Relaxed structures from a DFT study of the gas-phase ligand exchange NbH3F2 + AlH3 → NbH4F + AlH2F

They can include metastable forms and fragments. Learned potentials proposed many of the starting structures.

A free molecule (1 F, 4 H and 1 Nb atoms, singlet), relaxed in ωB97X-D3(BJ):
6
pbc="F F F"
Nb -0.143 0.202 -0.121
F -1.632 0.831 0.756
H 0.379 0.842 -1.706
H 1.198 0.612 0.895
H -0.502 -1.446 -0.508
H 0.698 -1.041 0.685

The products' complex (1 Al, 2 F, 6 H and 1 Nb atoms, singlet), relaxed in ωB97X-D3(BJ):
10
pbc="F F F"
Nb 0.271 -0.05 0.978
F -0.081 -0.285 -2.895
F -0.707 0.681 2.348
H 0.436 1.03 -0.539
H 1.657 -0.797 1.645
H 1.798 0.734 0.781
Al -0.8 0.303 -1.526
H 0.312 -1.775 1.061
H -0.737 -0.946 -0.315
H -2.15 1.105 -1.538

The reactants' complex (1 Al, 2 F, 6 H and 1 Nb atoms, singlet), relaxed in ωB97X-D3(BJ):
10
pbc="F F F"
Nb -1.004 -0.554 0.527
F -1.836 0.209 2.002
F -1.675 -2.143 -0.16
H -1.335 0.575 -0.731
H 0.531 -1.02 1.154
H 0.272 -0.711 -0.867
Al 1.227 0.677 -0.645
H 0.155 0.943 0.647
H 0.995 1.723 -1.807
H 2.67 0.301 -0.12
